First-principles data

Calculations on silicon-site platinum in stannite-type Cu2HgSiTe4 (1-in-5 replacement) with optB86b-vdW (remark: doubtful: it includes the strain energy of another functional's geometry) yield a substitution energy of 0.48 eV.
With r2SCAN+SOC, we obtain for titanium-site scandium (site 1 of 3) in ordered Hf0.5Ti1.5CAs in P3m1 (1-in-12 replacement) (remark: doubtful: it includes the strain energy of another functional's geometry) a substitution energy of 0.17 eV.
Calculations on nitrogen-site carbon in Ga2 In2 N1 Sb3 in C2 (1-in-4 replacement) with DFT-LDA (remark: doubtful: it includes the strain energy of another functional's geometry) yield a substitution energy of 2.31 eV.
With rVV10, we obtain for sulfur-site phosphorus (site 2 of 2) in Hf2 S4 Se2 Ta1 in P-3m1 (1-in-16 replacement) (remark: doubtful) a substitution energy of 2.34 eV.
With BEEF-vdW, we obtain for arsenic-site tin in As2 Ba1 Cu4 in R-3m (1-in-8 replacement) (remark: doubtful: it includes the strain energy of another functional's geometry) a substitution energy of 0.80 eV.
With r²SCAN, we obtain for Sb substituting for As in InGaPAs in P2221 (1 in 8) a substitution energy of 0.66 eV.
With DFT-LDA, we obtain for sulfur-site nitrogen (site 1 of 2) in dipotassium disulfide in P-62m (1-in-18 replacement) (remark: doubtful: it includes the strain energy of another functional's geometry) a substitution energy of 3.18 eV.
Calculations on oxygen-site hydrogen (1-fold site) in silver orthoarsenate in R3c (1-in-16 replacement) with r²SCAN yield a substitution energy of 2.84 eV.
With N12, we obtain for germanium-site arsenic (9-fold site) in Ge3 Sr5 in I4/mcm (1-in-12 replacement) (remark: doubtful: it includes the strain energy of another functional's geometry) a substitution energy of -1.14 eV.
Calculations on iridium-site platinum in Ir2 Nb1 Ti1 Y1 in I-4m2 (1-in-10 replacement) with r²SCAN yield a substitution energy of -0.09 eV.
Calculations on titanium-site bismuth in Mo1 Te8 Ti1 W2 in Pmm2 (1-in-4 replacement) with r2SCAN+rVV10 yield a substitution energy of 3.59 eV.
Calculations on nickel-site platinum in Ni2 Rh7 in P-31m (1-in-6 replacement) with MACE-MPA-0 (machine-learned potential) yield a substitution energy of -0.30 eV.
Calculations on silicon-site germanium (5-fold site) in Mg5 Si3 in Fmmm (1-in-12 replacement) with r²SCAN yield a substitution energy of -0.25 eV.
Calculations on palladium-site silver in Ca2 Pd1 Pt1 in P4/mmm (1-in-8 replacement) with SevenNet-0 (machine-learned potential) yield a substitution energy of 0.66 eV.
With PET-MAD-S 1.6 (machine-learned potential), we obtain for As substituting for Si in SrRhGeSi2 in I4mm (1 in 10) a substitution energy of -0.20 eV.
With r²SCAN, we obtain for Y substituting for Hf (13-fold site) in Hf4RhAu in P4/mmm (1 in 16) a substitution energy of 0.88 eV.
With r²SCAN, we obtain for niobium-site zirconium in Ba4 Ca1 Nb3 O12 in Im-3m (1-in-6 replacement) a substitution energy of -2.37 eV.
With PET-MAD-S 1.6 (machine-learned potential), we obtain for tellurium-site iodine (next to 1 Nb and 2 W) in Mo1 Nb1 Te8 W2 in Pmm2 (1-in-16 replacement) (remark: doubtful: it includes the strain energy of another functional's geometry) a substitution energy of 0.14 eV.
With r2SCAN+SOC, we obtain for Pb substituting for In (next to 3 Pd, 2 Pt and 6 Ti) in Ti2PtPdIn2 in P-6m2 (1 in 12) (remark: doubtful: it includes the strain energy of another functional's geometry) a substitution energy of 0.80 eV.
Calculations on arsenic-site manganese in niobium monoarsenide in I4_1md (1-in-18 replacement) with HSE (remark: doubtful: it includes the strain energy of another functional's geometry) yield a substitution energy of 4.52 eV.
With vdW-DF-cx, we obtain for ruthenium-site iridium in In1 Nb6 Ru1 in Pm-3 (1-in-4 replacement) (remark: doubtful: it includes the strain energy of another functional's geometry) a substitution energy of -0.88 eV.
Calculations on antimony-site germanium in C1 Sb1 Ti6 in R-3 (1-in-4 replacement) with GGA-PBEsol yield a substitution energy of 0.10 eV.
Calculations on Hg substituting for Cd (next to 4 Se) in Cd3Zn2Se2Te3 in Cm (1 in 9) with HSE (remark: doubtful: it includes the strain energy of another functional's geometry) yield a substitution energy of 0.90 eV.
Calculations on zinc-site gold (site 2 of 2) in O8 Ta2 Zn3 in C2/c (1-in-6 replacement) with DFT-LDA (remark: doubtful: it includes the strain energy of another functional's geometry) yield a substitution energy of 5.01 eV.
With BEEF-vdW, we obtain for germanium-site aluminum (site 1 of 3) in Cu1 Ge4 Ir3 Sr2 in C222 (1-in-12 replacement) a substitution energy of -0.52 eV.
Calculations on Ga substituting for Zn (site 2 of 4) in CdHg3Zn4S8 in P3m1 (1 in 12) with DFT-LDA (remark: doubtful: it includes the strain energy of another functional's geometry) yield a substitution energy of 1.14 eV.
With r2SCAN+SOC, we obtain for lithium-site cadmium in Li1 Ni2 P2 in I4/mmm (1-in-5 replacement) a substitution energy of 1.83 eV.
With r²SCAN, we obtain for oxygen-site nitrogen (site 3 of 3) in In1 Na3 O8 P2 in C2/m (1-in-24 replacement) a substitution energy of 5.01 eV.
With HSE, we obtain for As substituting for Si in La2AlSi in Pmc21 (1 in 8) a substitution energy of -1.28 eV.
With DFT-LDA, we obtain for indium-site lead (6-fold site) in inverse spinel magnesium indate in Imma (1-in-8 replacement) (remark: doubtful: it includes the strain energy of another functional's geometry) a substitution energy of 2.34 eV.
Calculations on thallium-site silver in C1 Hf2 Tl1 in P6_3/mmc (1-in-8 replacement) with PET-MAD-S 1.6 (machine-learned potential) yield a substitution energy of 0.70 eV.
With HSE, we obtain for germanium-site arsenic (site 3 of 3) in ordered SrSi0.25Ge0.75 in Pmm2 (1-in-12 replacement) a substitution energy of -0.38 eV.